Calculated properties

Ag2 Ge1 K2 S4 (space group Fddd, No. 70); G₀W₀@r2SCAN (with r2SCAN's spin-orbit coupling added); computed minimum direct band gap (G0W0+SOC) 3.21 eV; computed G₀W₀+SOC gap difference E_g(direct) − E_g(fundamental) 0.00 eV
Mg1 O4 Sn1 Zn1 (space group Imma, No. 74); G₀W₀@r2SCAN (with r2SCAN's spin-orbit coupling added); computed minimum direct band gap (G0W0+SOC) 4.68 eV; computed G₀W₀+SOC gap difference E_g(direct) − E_g(fundamental) 0.05 eV
Al1 Na1 Po2 (space group I4/mcm, No. 140); G₀W₀@r2SCAN (with r2SCAN's spin-orbit coupling added); computed minimum direct band gap (G0W0+SOC) 1.40 eV; computed G₀W₀+SOC gap difference E_g(direct) − E_g(fundamental) 0.00 eV
orthorhombic perovskite strontium hafnate (space group Pnma, No. 62); G₀W₀@r2SCAN (with r2SCAN's spin-orbit coupling added); computed minimum direct band gap (G0W0+SOC) 6.47 eV; computed G₀W₀+SOC gap difference E_g(direct) − E_g(fundamental) 0.00 eV
cubic spinel zinc gallate; G₀W₀@r2SCAN (with r2SCAN's spin-orbit coupling added); computed minimum direct band gap (G0W0+SOC) 5.32 eV; computed G₀W₀+SOC gap difference E_g(direct) − E_g(fundamental) 0.25 eV
O5 Ta1 V1 (space group Pnma, No. 62); G₀W₀@r2SCAN (with r2SCAN's spin-orbit coupling added); computed minimum direct band gap (G0W0+SOC) 3.99 eV; computed G₀W₀+SOC gap difference E_g(direct) − E_g(fundamental) 0.02 eV
Hf1 O3 Tl2 (space group P21/m, No. 11); G₀W₀@r2SCAN (with r2SCAN's spin-orbit coupling added); computed minimum direct band gap (G0W0+SOC) 2.76 eV; computed G₀W₀+SOC gap difference E_g(direct) − E_g(fundamental) 0.36 eV
cubic perovskite cesium calcium bromide; G₀W₀@r2SCAN (with r2SCAN's spin-orbit coupling added); computed minimum direct band gap (G0W0+SOC) 7.33 eV; computed G₀W₀+SOC gap difference E_g(direct) − E_g(fundamental) 0.18 eV
Ba1 Ca1 Sn1 (space group Pnma, No. 62); G₀W₀@r2SCAN (with r2SCAN's spin-orbit coupling added); computed minimum direct band gap (G0W0+SOC) 0.75 eV; computed G₀W₀+SOC gap difference E_g(direct) − E_g(fundamental) 0.06 eV
Al2 Mg1 N4 Si1 (space group Pmn21, No. 31); G₀W₀@r2SCAN; computed minimum direct band gap (G0W0+SOC) 6.59 eV; computed G₀W₀+SOC gap difference E_g(direct) − E_g(fundamental) 0.15 eV
Ge3 P4 (space group P-43m, No. 215); G₀W₀@r2SCAN (with r2SCAN's spin-orbit coupling added); computed minimum direct band gap (G0W0+SOC) 0.88 eV; computed G₀W₀+SOC gap difference E_g(direct) − E_g(fundamental) 0.04 eV
As1 Be1 P1 Sn1 (space group Cc, No. 9); G₀W₀@r2SCAN (with r2SCAN's spin-orbit coupling added); computed minimum direct band gap (G0W0+SOC) 1.66 eV; computed G₀W₀+SOC gap difference E_g(direct) − E_g(fundamental) 0.12 eV
Ca5 Sb2 Te2 (space group Cmce, No. 64); G₀W₀@r2SCAN (with r2SCAN's spin-orbit coupling added); computed minimum direct band gap (G0W0+SOC) 1.53 eV; computed G₀W₀+SOC gap difference E_g(direct) − E_g(fundamental) 0.00 eV
BiScO3 (space group R3c); G₀W₀@r2SCAN (with r2SCAN's spin-orbit coupling added); computed minimum direct band gap (G0W0+SOC) 4.35 eV; computed G₀W₀+SOC gap difference E_g(direct) − E_g(fundamental) 0.11 eV
Zn2P2S6 (space group R-3); G₀W₀@r2SCAN (with r2SCAN's spin-orbit coupling added); computed minimum direct band gap (G0W0+SOC) 3.93 eV; computed G₀W₀+SOC gap difference E_g(direct) − E_g(fundamental) 0.39 eV
monoclinic aluminum niobate; G₀W₀@r2SCAN (with r2SCAN's spin-orbit coupling added); computed minimum direct band gap (G0W0+SOC) 5.67 eV; computed G₀W₀+SOC gap difference E_g(direct) − E_g(fundamental) 0.24 eV
Ga1 O6 Sb1 Sr2 (space group I4/m, No. 87); G₀W₀@r2SCAN (with r2SCAN's spin-orbit coupling added); computed minimum direct band gap (G0W0+SOC) 3.85 eV; computed G₀W₀+SOC gap difference E_g(direct) − E_g(fundamental) 0.00 eV
rhombohedral perovskite BiAlO3; G₀W₀@r2SCAN (with r2SCAN's spin-orbit coupling added); computed minimum direct band gap (G0W0+SOC) 4.02 eV; computed G₀W₀+SOC gap difference E_g(direct) − E_g(fundamental) 0.06 eV
Rb3V5O14 (space group P31m); G₀W₀@r2SCAN (with r2SCAN's spin-orbit coupling added); computed minimum direct band gap (G0W0+SOC) 3.81 eV; computed G₀W₀+SOC gap difference E_g(direct) − E_g(fundamental) 0.08 eV
Cd1 Mg1 Te2 (space group P-4m2, No. 115); G₀W₀@r2SCAN (with r2SCAN's spin-orbit coupling added); computed minimum direct band gap (G0W0+SOC) 2.62 eV; computed G₀W₀+SOC gap difference E_g(direct) − E_g(fundamental) 0.00 eV
Ag2InAlO4 (space group P-3m1); G₀W₀@r2SCAN (with r2SCAN's spin-orbit coupling added); computed minimum direct band gap (G0W0+SOC) 3.22 eV; computed G₀W₀+SOC gap difference E_g(direct) − E_g(fundamental) 1.09 eV
magnesium cyanamide (space group R-3m, No. 166); G₀W₀@r2SCAN; computed minimum direct band gap (G0W0+SOC) 7.23 eV; computed G₀W₀+SOC gap difference E_g(direct) − E_g(fundamental) 0.50 eV
AgZn3InS5 (space group P1); G₀W₀@r2SCAN (with r2SCAN's spin-orbit coupling added); computed minimum direct band gap (G0W0+SOC) 2.60 eV; computed G₀W₀+SOC gap difference E_g(direct) − E_g(fundamental) 0.00 eV
Ag1 B1 Hg2 Se4 (space group I-4, No. 82); G₀W₀@r2SCAN (with r2SCAN's spin-orbit coupling added); computed minimum direct band gap (G0W0+SOC) 0.39 eV; computed G₀W₀+SOC gap difference E_g(direct) − E_g(fundamental) 0.00 eV
Ga7Te10 (space group R32); G₀W₀@r2SCAN (with r2SCAN's spin-orbit coupling added); computed minimum direct band gap (G0W0+SOC) 1.80 eV; computed G₀W₀+SOC gap difference E_g(direct) − E_g(fundamental) 0.07 eV
orthorhombic magnesium silicon nitride; G₀W₀@r2SCAN; computed minimum direct band gap (G0W0+SOC) 6.73 eV; computed G₀W₀+SOC gap difference E_g(direct) − E_g(fundamental) 0.45 eV
Sb3 Sc1 Te6 (space group P21/m, No. 11); G₀W₀@r2SCAN (with r2SCAN's spin-orbit coupling added); computed minimum direct band gap (G0W0+SOC) 0.65 eV; computed G₀W₀+SOC gap difference E_g(direct) − E_g(fundamental) 0.14 eV
Li2ZnCl4 (space group Pnma); G₀W₀@r2SCAN (with r2SCAN's spin-orbit coupling added); computed minimum direct band gap (G0W0+SOC) 7.85 eV; computed G₀W₀+SOC gap difference E_g(direct) − E_g(fundamental) 0.00 eV
tetragonal barium molybdate; G₀W₀@r2SCAN (with r2SCAN's spin-orbit coupling added); computed minimum direct band gap (G0W0+SOC) 6.60 eV; computed G₀W₀+SOC gap difference E_g(direct) − E_g(fundamental) 0.00 eV
O4 Sb1 Ta1 (space group Pbcn, No. 60); G₀W₀@r2SCAN (with r2SCAN's spin-orbit coupling added); computed minimum direct band gap (G0W0+SOC) 4.07 eV; computed G₀W₀+SOC gap difference E_g(direct) − E_g(fundamental) 0.16 eV
Al2SbP (space group P-4m2); G₀W₀@r2SCAN (with r2SCAN's spin-orbit coupling added); computed minimum direct band gap (G0W0+SOC) 1.38 eV; computed G₀W₀+SOC gap difference E_g(direct) − E_g(fundamental) 0.00 eV
Be3 Te4 Zn1 (space group I-42m, No. 121); G₀W₀@r2SCAN (with r2SCAN's spin-orbit coupling added); computed minimum direct band gap (G0W0+SOC) 2.89 eV; computed G₀W₀+SOC gap difference E_g(direct) − E_g(fundamental) 0.00 eV